{"compound": "RuRhCo", "space_group": "P3m1", "method": "DFT-PBEsol", "density of electronic states g(E) within roughly 0.4 eV on either side of the Fermi level [states/eV per atom]": 1.294, "DOS spin polarization near EF [%]": -8.33, "highest spin magnetic moment among all atomic sites [μ_B]": 1.441}
{"compound": "Ti4Ni2Al5", "space_group": "P2/m", "method": "DFT-r2SCAN", "Debye temperature from elastic constants [K]": 561.0}
{"compound": "V3CoNi2Si3", "space_group": "P3m1", "system": "(11-20) surface, 5.6 Å film", "method": "DFT-HSE06", "remark": "doubtful: it includes the strain energy of another functional's geometry", "γ_surf [J m⁻²]": 1.52}
{"compound": "TiAl2", "space_group": "I41/amd", "system": "Mo on the Al site (next to 8 Al and 4 Ti), 1/16 substitution", "method": "DFT-r2SCAN", "unit-cell parameter a [Å]": 3.962, "lattice parameter c [Å]": 24.05, "⟨dNN⟩ (dopant site, 12-fold coordination) [Å]": 2.780, "change in cell volume per atom [%]": 0.159}
{"compound": "NbVMo3", "space_group": "Cmcm", "method": "optB88-vdW", "density of electronic states g(E) within roughly 0.2 eV on either side of the Fermi level [states/eV per atom]": 0.560}
{"compound": "HfCrRuAl", "space_group": "F-43m", "system": "(110) surface, 19.8 Å film", "method": "AM05", "net spin moment [μB/atom]": 0.76}
{"compound": "Li2TeCl6", "space_group": "P-31m", "method": "HISS+SOC", "effective mass of electrons [mₑ]": 1.18}
{"compound": "La2GeI2", "space_group": "R-3m", "system": "Te on the I site, doped with 7.14% tellurium", "method": "rev-vdW-DF2", "unit-cell parameter a [Å]": 4.444, "lattice parameter c [Å]": 32.39, "⟨dNN⟩ (dopant site, 3-fold coordination) [Å]": 3.136, "change in cell volume per atom [%]": -0.412}
{"compound": "Hf3Zr2S6Se4", "space_group": "P3m1", "system": "neutral Hf-site vacancy (next to 6 Se), 45-atom supercell", "method": "DD-PBE0", "remark": "doubtful: the moment doesn't fit the electron count, so bands are partly filled on this k-mesh", "calculated HOMO-LUMO energy gap ΔEHL [eV]": 0.000, "total spin moment ms of the cell [μ_B]": 1.5, "highest spin magnetic moment among all atomic sites [μ_B]": 0.192}
{"compound": "La2Ag3Cu2", "space_group": "C2/m", "system": "Au on the Ag site (11-fold site), 1/12 substitution", "method": "DFT-r2SCAN", "unit-cell parameter a [Å]": 10.21, "lattice parameter b [Å]": 4.251, "lattice parameter c [Å]": 6.972, "⟨dNN⟩ (dopant site, 11-fold coordination) [Å]": 3.096, "change in cell volume per atom [%]": -0.089}
{"compound": "NiAl2", "space_group": "Immm", "system": "(100) facet, 7.8-Å-thick slab", "method": "TM", "WF [eV]": 4.63}
{"compound": "Rb2NiCl5", "space_group": "I4mm", "system": "Br on the Cl site (site 2 of 2), 1/20 substitution", "method": "r²SCAN+rVV10", "total spin moment ms of the cell [μ_B]": 4, "highest spin magnetic moment among all atomic sites [μ_B]": 0.874}
{"compound": "Rb6Na2Au4BiSb3", "space_group": "Cm", "method": "DFT-r2SCAN", "effective mass of electrons [mₑ]": 0.34}
{"compound": "CaHgO2", "space_group": "R-3m", "system": "(11-20) facet, 3.6-Å-thick slab", "method": "HSE12", "calculated direct gap Eg,dir [eV]": 4.992}
{"compound": "GdO2", "space_group": "C2/m", "method": "SevenNet-l3i5 (machine-learned potential)", "volume per atom [Å3/atom]": 13.8}
{"compound": "Sr2ZrMnO6", "space_group": "Fm-3m", "method": "DFT-PBEsol", "remark": "not the ground state", "Voigt–Reuss–Hill shear modulus [GPa]": 103.8, "Hill Young's modulus EH [GPa]": 261.3, "single-crystal elastic constant C11 [GPa]": 356.5, "single-crystal elastic constant C12 [GPa]": 91.62, "single-crystal elastic constant C44 [GPa]": 88.19, "highest spin magnetic moment among all atomic sites [μ_B]": 2.459}